{"formula": "free-standing Hf₀.₅Zr₀.₅O₂ slab (parent phase: polar orthorhombic Pca21, orientation: (111), cation layers: 5)", "case": "polar c axis, layer-by-layer Hf/Zr ordering, 1 adsorbed HF per face per 45 Å² surface unit cell", "xc": "r2SCAN+rVV10", "remark": "not checked against measurements", "mean bond length in cation plane 1 from the P+ surface [Å]": 2.110, "mean bond length in cation plane 2 from the P+ surface [Å]": 2.132, "mean bond length in cation plane 3 from the P+ surface [Å]": 2.129, "mean bond length in cation plane 4 from the P+ surface [Å]": 2.128, "mean bond length in cation plane 5 from the P+ surface [Å]": 2.115}
{"formula": "orthorhombic Pca2₁ ZrO₂", "case": "on a (111) polar-phase template at 0% epitaxial strain, each phase in its own minimum-energy orientation", "xc": "LDA", "remark": "not checked against measurements", "shortest cell edge in the pseudocubic setting [Å]": 5.016, "length of the middle pseudocubic axis [Å]": 5.030, "longest cell edge in the pseudocubic setting [Å]": 5.214}
{"formula": "LaAlO₃ perovskite", "case": "(001) film at +3% biaxial strain, space group Imma, pseudocubic axes a ≤ b, single domain at 0 K and fixed strain", "xc": "GGA-PBEsol", "remark": "not checked against measurements", "through-thickness large-signal dielectric constant κ for a ±1 MV/cm field swing": 24.3, "induced out-of-plane polarisation at a field of 1 MV/cm [μC cm⁻²]": 2.07, "volumetric energy storage density (ESD) at 1 MV/cm applied across the film thickness [J/cm³]": 1.03}
{"formula": "the gas-phase dissociation InCl3(py) → InCl3 + pyridine", "case": "py: pyridine", "xc": "r2SCAN-D4//ωB97X-D3(BJ)", "remark": "not checked against measurements", "bond dissociation energy (BDE) at 0 K [eV]": 1.43}
{"formula": "O vacancy in amorphous In–Zn–O with a cation ratio In:Zn of 5:1", "case": "174-atom supercell, sample 5", "xc": "HISS + transition-state theory with r2SCAN prefactors", "remark": "a learned potential made the glass; not checked against measurements; corrected for the glass's own relaxation", "E_a(D) of the defect (q = +2, 100–400 °C) [eV]": 1.28, "log10 of the Arrhenius prefactor of the diffusivity in cm²/s for charge +2 between 100 and 400 °C": 0.2}
{"formula": "gaseous FeCl(CO)", "case": "name: carbonylchloroiron", "xc": "CCSD(T)//ωB97X-D3(BJ)", "remark": "not checked against measurements", "vertical IP [eV]": 8.79, "ionization energy (adiabatic) [eV]": 8.10, "vertical electron affinity [eV]": 1.42, "adiabatic electron affinity E_ea [eV]": 1.66, "anion vertical electron detachment energy (VEDE) [eV]": 1.75}
{"formula": "gas-phase reaction Si(NHEt)(NMe2)3 → Si(NH2)(NMe2)3 + C2H4", "xc": "transition-state theory on PBE0-D3(BJ)", "remark": "not checked against measurements", "log10 of the high-pressure-limit rate constant in s⁻¹ at 200 °C": -18.2, "log10 of the high-pressure-limit rate constant in s⁻¹ at 300 °C": -12.7, "log10 of the high-pressure-limit rate constant in s⁻¹ at 400 °C": -8.8}
{"formula": "stack of ZrO₂ (monoclinic, (010) orientation) between TiN(001) electrodes with its oxygen content raised by 5.5 atoms/nm²", "case": "N atom (bonded to 6 Ti at 2.09 to 2.15 Å; 4.3 Å into the electrode from the electrode's outer plane) in a stack", "xc": "r²SCAN", "remark": "one small model of the interface", "ground-state Bader charge of N [e]": -1.85}
{"formula": "antipolar Pbca phase of ZrO₂ with 3.12% of the cations replaced by Gd, another 3.12% by Ga and 1.56% of the O atoms removed for charge compensation", "case": "relaxed lattice parameters and positions (zero stress), one Zr₃₀GdGaO₆₃ SQS, no configurational averaging", "xc": "r2SCAN+rVV10", "remark": "not checked against measurements", "relative energy with respect to the ferroelectric Pca2_1 phase [meV per formula unit]": -12.0}
{"formula": "B2 IrAl", "sg": "Pm3̄m", "xc": "PBEsol + Boltzmann transport with electron-phonon scattering", "remark": "the same calculation in r2SCAN missed its lab check on Hall coefficients for a constant mean free path", "ordinary Hall coefficient for ω_cτ ≪ 1 at 295 K (R_H < 0 for electrons) [×10⁻¹⁰ m³/C]": 1.95, "lattice-scattering-limited Hall mobility at 295 K [cm² V⁻¹ s⁻¹]": 60}
{"formula": "bimolecular gas-phase exchange Nb(CH₃)₃Cl₂ + BH₃ → NbH(CH₃)₃Cl + BH₂Cl", "xc": "collision-limit rate theory on ωB97M-V//ωB97X-D3(BJ)", "remark": "not checked against measurements; no saddle was found, and the real rate may be far lower; the pair may be trapped as a complex", "log₁₀ of an upper limit to the reaction efficiency per collision at 100 °C in the high-pressure limit": -7.7, "log₁₀ of an upper limit to the reaction efficiency per collision at 200 °C in the high-pressure limit": -5.7, "log₁₀ of an upper limit to the reaction efficiency per collision at 300 °C in the high-pressure limit": -4.4, "log₁₀ of an upper limit to the reaction efficiency per collision at 400 °C in the high-pressure limit": -3.5}
{"formula": "bare Mo(110) versus amorphous SiO2 with 4.1 OH per nm²", "case": "initial uptake of bis(ethylbenzene)molybdenum after the inhibitor butanal (100 Pa; a layer with a one-molecule gap in each cell wherever it stays), precursor at 10 Pa", "xc": "transition-state theory on r2SCAN+rVV10 (no better than guessing on published processes)", "remark": "this method missed its lab check on sticking probabilities; first steps on ideal surfaces, not a film's selectivity; one patch of a glass that a learned potential made; the limits are for a further step that takes 1 s or no time; the slab has a lower form; this approach missed its lab check on selectivity; uptake on Mo(110) may be too high; uptake on SiO2 is rough", "lower bound on log10 of the ratio of uptake rates, Mo(110) to SiO₂, at 150 °C": -12.1, "lower bound on log10 of the ratio of uptake rates, Mo(110) to SiO₂, at 250 °C": -9.9, "lower bound on log10 of the ratio of uptake rates, Mo(110) to SiO₂, at 350 °C": -8.3, "upper limit of the log10 uptake-rate ratio Mo(110)/SiO₂ at 150 °C": -10.6, "upper limit of the log10 uptake-rate ratio Mo(110)/SiO₂ at 250 °C": -6.0, "upper limit of the log10 uptake-rate ratio Mo(110)/SiO₂ at 350 °C": -2.9}
{"formula": "amorphous In-Ga-Zn oxide (In:Ga:Zn = 1:1:4)", "case": "O atom (bonded to 1 In, 1 Ga and 2 Zn; 3.48 Å from the defect) at interstitial H (charge -1; as a hydroxyl; nearest metals Zn at 2.5 Å, Zn at 2.5 Å, Zn at 2.5 Å, Zn at 2.6 Å and Zn at 3.1 Å)", "xc": "HSE06 on r2SCAN geometries", "remark": "such values missed their lab check; a learned potential made the glass; metals trap two of the electrons, and in HSE06 such forms are almost never as stable as charge +1", "C_Q(¹⁷O) [MHz]": 2.09}
{"formula": "gaseous AlH3(NH3)", "case": "name: amminetrihydridoaluminium", "xc": "ωB97M-V without VV10//ωB97X-D3(BJ)", "permanent dipole moment (PDM) [D]": 5.40}
{"formula": "gas-phase electron-impact dissociative ionization e + GeH₂(GeH₃) → GeH(GeH₃)⁺ + H + 2e", "xc": "r2SCAN-D4//ωB97X-D3(BJ)", "remark": "not checked against measurements", "thermodynamic threshold energy at 0 K [eV]": 10.78}
{"formula": "gas-phase dissociation AlMe(Me-amd) → AlMe + Me-amd", "case": "Me-amd: N,N'-dimethylacetamidinato", "xc": "r2SCAN-D4//ωB97X-D3(BJ)", "remark": "not checked against measurements", "bond dissociation energy (BDE) at 0 K [eV]": 3.53}
{"formula": "amorphous oxide with a metal composition of In:Ga:Zn = 4:2:3", "case": "In atom (bonded to 6 O; 2.52 Å from the defect) at an O vacancy holding one H (charge -1; as H on metal; the missing O was bonded to 2 In and 2 Ga; nearest metals In at 1.5 Å, Zn at 1.7 Å, In at 2.3 Å, Ga at 2.8 Å and Ga at 3.7 Å)", "xc": "r²SCAN", "remark": "not checked against measurements; a learned potential made the glass; metals trap two of the electrons, and in HSE06 such forms are almost never as stable as charge +1; without the cell's charged background, about 0.2 eV higher per unit of positive charge; with the core hole its sign may differ", "initial-state In 1s core-level binding energy shift relative to the In average in the defect-free film [eV]": -0.05, "ΔE_B(In 1s, initial state) with respect to the same site in the defect-free cell [eV]": 0.10}
{"formula": "GeSi3", "sg": "P-4m2", "case": "As on Si's site, an ordered alloy, on the 2g site with 2 Si + 2 Ge neighbours at a mean 2.38 Å", "xc": "r2SCAN with HSE06 band edges", "remark": "a further charge may be stable; this method missed its lab check", "highest thermodynamically stable charge state [e]": 1, "minimum stable charge state [e]": 0.00}
{"formula": "bare W(110)", "case": "reaction Mo(NtBu)2(NMe2)2 → Mo(NtBu)(NMe2)2* + NtBu* (Mo(NtBu)2(NMe2)2 = bis(tert-butylimido)bis(dimethylamido)molybdenum) at a full inhibitor layer of trimethoxy(propyl)silane (bound by Si(nPr)(OMe)3 → SiC5H13O2* + CH2O* + ½ H2; 2.0 per nm²), 1.48 nm² cell, gas at 10 Pa", "xc": "transition-state theory on rev-vdW-DF2//r2SCAN+rVV10", "remark": "not checked against measurements; from a constrained structure, not a true saddle; its electronic state is in doubt; with estimated vibrations", "log10(k/s⁻¹) from the adsorbed state at 250 °C": -69.0}
{"formula": "gas-phase dissociative ionization e⁻ + TiCp2Cl2 → TiCp2Cl⁺ + Cl + 2 e⁻", "xc": "r2SCAN-D4//ωB97X-D3(BJ)", "remark": "not checked against measurements", "thermodynamic threshold energy at 0 K [eV]": 9.97}
{"formula": "(O₂)_i in a-InZnO (In:Zn = 1:1)", "case": "cavity-adjacent position occupied in the 0 charge state by spin-triplet O₂, both O atoms uncoordinated by metal", "xc": "r²SCAN", "remark": "a learned potential made the glass; not checked against measurements, and a related check on crystals missed; one site in one model", "(0/-) defect level below the bottom of the conduction band [eV]": 1.73}
{"formula": "bare TiN(100)", "case": "reaction [C4H9S]* + MoOF4 → F* + [C4H9S]MoOF3* at a full inhibitor layer of butanethiol (bound by BuSH → C4H9S* + ½ H2; 5.6 per nm²), 1.78 nm² cell, gas at 10 Pa", "xc": "transition-state theory on rev-vdW-DF2//r2SCAN+rVV10", "remark": "not checked against measurements; from a constrained structure, not a true saddle; in the adsorbed product the ligand only bridges to the surface; its electronic state is in doubt; other bonds change too; the adsorbed precursor is ionized, so this holds only at about one per cell; the product can fall back, so it assumes a further step that takes 1 s; the reference layer relaxed to a lower form; the top may be a constrained point on the way into the layer; with estimated vibrations", "log10 of the net rate per site in s⁻¹ at 250 °C, ignoring competing reactions": -10.2, "log10 of the net rate per site in s⁻¹ at 400 °C, ignoring competing reactions": -10.6, "log10 of the net rate per site in s⁻¹ at 550 °C, ignoring competing reactions": -11.2}
{"formula": "SiCl4 adsorbed on fluorinated rutile SnO2(110), with 4.7 terminal F and 4.7 bridging F per nm²", "case": "coverage 0.78 per nm², intact", "xc": "RPA+rSE@PBEsol//r2SCAN+rVV10", "remark": "not checked against measurements; depends on the slab's thickness; at best metastable, as a reacted form is lower in r2SCAN+rVV10", "adsorption energy (negative if bound) [eV]": -0.42}
{"formula": "gas-phase reaction GeMe3(OSiMe3) → GeMe3 + OSiMe3", "xc": "PBE0-D3(BJ)", "remark": "not checked against measurements", "bond-breaking enthalpy at 298 K [kJ mol⁻¹]": 446.9, "ΔS(298 K, 1 bar) for the reaction [J/(mol K)]": 183}
{"formula": "C/Rh(111) penetration TS", "case": "C coverage 1.8 atoms/nm², between the most stable surface site and the most stable subsurface site up to 2.15 Å deep", "xc": "rev-vdW-DF2", "maximum host-atom displacement Δr_max [Å]": 1.15, "host deformation energy [eV]": 1.99}
{"formula": "bare amorphous Al₂O₃ surface", "case": "reaction HfCl4 → HfCl3* + Cl*, surface cell area 1.11 nm²", "xc": "r2SCAN+rVV10", "remark": "one patch of a glass that a learned potential made", "Bader charge on the reacting Al atom in the transition state [e]": 2.57, "Bader charge on the reacting O atom in the transition state [e]": -1.66, "Bader charge on the reacting Hf atom in the transition state [e]": 2.53, "Bader charge on the reacting Cl atom in the transition state [e]": -0.67}
{"formula": "a-SiO₂ (4.1 Si-CH₃/nm²)", "case": "etch step (*O)3Si(CH3) + HCl(g) → (*O)2SiCl(CH3) + *OH (HCl breaking the Si-O back bond), surface Si with pre-reaction bonds to O of 1.61, 1.64 and 1.66 Å and to C of 1.84 Å, of which the 1.66 Å one breaks, lateral cell area 1.45 nm²", "xc": "transition-state theory on HSE06-D3(BJ)//r2SCAN+rVV10", "remark": "r2SCAN+rVV10 missed its lab check on barriers; may include the release of crowding strain; one patch of a glass that a learned potential made; one site of one small amorphous model", "log10 of the forward rate per vacant site (s⁻¹) from the gas at a reactant partial pressure of 1 Torr and 25 °C": -16.7, "log10 of the forward rate per vacant site (s⁻¹) from the gas at a reactant partial pressure of 1 Torr and 250 °C": -8.6, "log10 of the forward rate per vacant site (s⁻¹) from the gas at a reactant partial pressure of 1 Torr and 600 °C": -4.2, "log10 of the elementary-step rate constant in s⁻¹ from the adsorbed state at T = 25 °C": -13.6, "log10 of the elementary-step rate constant in s⁻¹ from the adsorbed state at T = 250 °C": -2.9, "log10 of the elementary-step rate constant in s⁻¹ from the adsorbed state at T = 600 °C": 2.8}
{"formula": "RuH(PF₃)₃* → Ru(PF₃)₃* + H* on the Al-terminated RuAl(100) surface", "xc": "rev-vdW-DF2", "Ru-H bond length in the transition state (breaking bond) [Å]": 2.02, "abs(ν_imag) at the TS, rigid slab [cm^-1]": 953, "q_ads(TS), net Bader charge [e]": -1.87, "change in forward activation energy on including zero-point energy [eV]": -0.09}
{"formula": "gas-phase reaction TaF2(OH)3 → TaF2(OH)2 + OH", "xc": "PBE0-D3(BJ)", "remark": "not checked against measurements", "bond-breaking enthalpy at 298 K [kJ mol⁻¹]": 466.4, "ΔS(298 K, 1 bar) for the reaction [J/(mol K)]": 166}
{"formula": "the gas-phase dissociative electron attachment e⁻ + Mo(O)Et → MoEt⁻ + O", "xc": "CCSD(T)//ωB97X-D3(BJ)", "remark": "not checked against measurements; some of this molecule's thresholds have a large triples correction", "thermodynamic threshold energy at 0 K [eV]": 5.59}
{"formula": "Ta-doped InGaZnO₄ (R3m, 6.25% of Ga sites, 7.7×10²⁰ cm⁻³)", "case": "layered Ga/Zn ordering, periodically repeated neutral impurities, r2SCAN lattice of the pure host crystal, spin-orbit coupling not included", "xc": "TASK on r2SCAN geometries", "remark": "the same calculation in HSE06 missed its lab check", "computed band gap change of the undoped host at the same electron concentration in a jellium background [eV]": -0.039, "upward shift of the absorption onset energy (pristine host, same electron density, uniform neutralising background) [eV]": 1.337, "m*_e,opt of the undoped host at matched carrier density with jellium compensation [m₀]": 0.503, "unscreened plasma frequency of the undoped host with the same number of electrons in a jellium background [eV]": 2.05}
{"formula": "the reaction CH3* → CH2* + H* on Ni-terminated δ-Ni2Si(100) (axes b < a < c)", "xc": "optB88-vdW//rev-vdW-DF2", "remark": "the same calculation in rev-vdW-DF2 missed its lab check; the saddle has no imaginary mode on a rigid slab", "activation energy (E_a) relative to the adsorbed reactant state [eV]": 0.74}